Computed values

## amorphous SiO2 surface at a coverage of 4.1 OH per nm², F atom (bonded to Si) of intact adsorbed SiF2, coverage = 0.69/nm2
r2SCAN ΔSCF on r2SCAN+rVV10 geometries results
remark: its lab check passed, but had no case like this; one small patch, and a learned potential made the glass; the surface is metastable, as it has a lower form; at best metastable, as a reacted form is lower
core-level F 1s binding energy (from the vacuum level of the adsorbate-free surface, calibrated to one measured line): 691.24 eV

## Si(111) covered with hydrogen except at the reacting site, band of the scissor of PH2 bonded to Si (one mode per cell) at the reacting site after the step PH3(g) → PH2* + H* (at two neighbouring top atoms (bare Si and bare Si)), 1.2 nm² per periodic cell
DFT-PBEsol results
remark: not checked against measurements; the product may have lower forms; rough, from few k-points
infrared intensity (per cell, summed over both in-plane directions): 5.8 km/mol

## cubic BAs, hydrogen interstitial (H_i), RTA solution at 300 K, charge-neutral centers with 1 unpaired electron, N_def = 1×10^20 cm^-3
HSE06 (partly with r2SCAN force constants) + T-matrix and Boltzmann transport results
remark: the same calculation in r2SCAN missed its lab check; leaves out scattering by the defect's spin or reorientation; from a small supercell, whose images affect the defect strongly; rough, as an atom is too loosely held to be harmonic
phonon frequency (below which 50% of the heat is carried): 4.4 THz
phonon mean free path (below which 50% of the heat is carried): 220 nm

## Pca2₁ Hf0.5Zr0.5O2 with 6.25% Lu on cation sites, compensated by vacancies on 1.56% of O sites, (001) thin film under 0% epitaxial strain, equal biaxial, one Hf15Zr15Lu2O63 SQS supercell, single-domain, Cartesian 1 along the longest lattice vector of the polar cell, 3 along +P with fluorite as the zero of polarization
r2SCAN+rVV10 results
remark: not checked against measurements
elastic constant C11: 379 GPa
elastic constant C22: 390 GPa
elastic constant C33: 386 GPa
elastic constant C23: 130 GPa
elastic constant C13: 118 GPa
elastic constant C12: 152 GPa

## gas-phase dissociative ionization e⁻ + Se(SiMe3)F → Se(SiMe3)⁺ + F + 2 e⁻
r2SCAN-D4//ωB97X-D3(BJ) results
remark: not checked against measurements
thermochemical threshold energy at 0 K: 11.69 eV

## melt-quenched amorphous InGaZnO4 (quench rate 3 K/ps), O atom (bonded to 1 In, 1 Ga and 2 Zn; 2.82 Å from the defect) at interstitial H (charge +1; as a hydroxyl; nearest metals Ga at 2.3 Å, Zn at 2.4 Å, Zn at 2.5 Å, Ga at 2.6 Å and Zn at 3.2 Å)
DFT (r2SCAN) results
remark: not checked against measurements; a learned potential made the glass; without the cell's charged background, about 0.2 eV higher per unit of positive charge; with the core hole its sign may differ
initial-state O 1s binding-energy shift (relative to its element's mean in the defect-free film): 0.31 eV
initial-state O 1s binding-energy shift (relative to the same atom without the defect): -0.20 eV

## step Cu(CH3C(CH2)CH3)* → Cu* + CH3C(CH2)CH3* on the Al-terminated θ-CuAl2(001) surface
RPBE//rev-vdW-DF2 results
remark: the saddle has no imaginary mode on a rigid slab; the saddle is mainly another motion than the bond's breaking
activation barrier from the adsorbed reactant: 0.96 eV

## Al(CH3CH(CH2)CH3)2Cl/Al3Ti(110) (Al-terminated)
r2SCAN+rVV10//rev-vdW-DF2 results
remark: the same calculation in rev-vdW-DF2 missed its lab check; some starts fell apart, so it may be short-lived
adsorption energy (negative if bound): -1.57 eV
formation energy (against Al(s), CH4(g), HCl(g) and H2(g)): 3.04 eV

## orthorhombic rhodium silicide RhSi [Pnma], free-standing [010] nanowire (d = 1.06 nm), 20 atoms/cell, cell formula Rh10Si10
RPBE on rescaled r2SCAN geometries results
remark: this method missed its lab check on elements' work functions; partly reconstructed from the ideal cut
work function: 4.35 eV

## tricarbonyl(1,3-cyclohexadiene)ruthenium adsorbed on bare RuAl(110), not dissociated, surface concentration 1.00E14 cm-2
r2SCAN+rVV10 results
net Bader charge on the adsorbate: -2.21 e
work function change on adsorption: -0.57 eV

## amorphous In-Ga-Zn-O (In:Ga:Zn = 1:1:2), O atom (bonded to 2 In, 1 Ga and 1 Zn; 2.86 Å from the defect) at an O vacancy (charge 0; the missing O was bonded to 1 Ga and 2 Zn; nearest metals Ga at 1.5 Å, Zn at 1.6 Å, Zn at 1.7 Å, Zn at 3.2 Å and Ga at 3.3 Å)
LAK on r2SCAN geometries results
remark: such values missed their lab check; a learned potential made the glass
quadrupole coupling C_Q of ¹⁷O: 3.49 MHz

## hexagonal SiC [P63mc], slip by 1/3[1-100] on the (0001) plane, 6H polytype, glide set, p = 2×10²⁰ cm⁻³ (free holes)
PBEsol on r2SCAN geometries results
remark: not checked against measurements
unstable stacking fault energy (relaxed only along the normal): 2807 mJ/m²
fault energy after the whole slip (relaxed only along the normal): 2.8 mJ/m²

## orthorhombic titanium silicide TiSi2 [Fddd], platinum atom occupying a silicon lattice site (Pt_Si), a < b < c
DFT (r2SCAN) results
remark: not checked against measurements
formation energy relative to that of Pt's most stable site (extreme Ti-rich limit, where a native defect costs no energy): 0.00 eV
formation energy relative to that of Pt's most stable site (extreme Si-rich limit, where a native defect costs no energy): 4.10 eV
formation energy relative to that of Pt's most stable site (chemical potentials midway between their two extremes): 1.36 eV

## Ge, substitutional titanium (Ti_Ge), dopant-favourable growth limit, (Δμ_Ti, Δμ_Ge) = (-1.34, 0) eV with respect to the elements
r2SCAN with HSE06 band edges results
remark: an unsure finite-size correction; the defect may not keep this charge in a larger cell; not checked against measurements
formation energy with Fermi level at valence band top (charge +1): 3.20 eV

## one Ru atom on free-standing pristine monolayer 1T-TiS2
r2SCAN+rVV10 results
remark: not checked against measurements; assumes that the spin changes freely
barrier to pass through the sheet from where it lands: 1.63 eV
barrier to pass through the sheet from its deepest site: 1.76 eV

## dissociation of adsorbed BCl3 into adsorbed BCl2 and Cl on B-precovered Mo(321) (23.4 B atoms per nm²), slab cell with a surface area of 1.11 nm²
harmonic transition-state theory on r2SCAN+rVV10//rev-vdW-DF2 results
remark: the same calculation in rev-vdW-DF2 missed its lab check on clean surfaces' barriers; the layer has a lower arrangement that the search missed; the saddle has no imaginary mode on a rigid slab; the surface itself rearranges; counts from the reactant's rearranged layer
log10 of the reaction probability per collision from the gas (300 °C): 0.0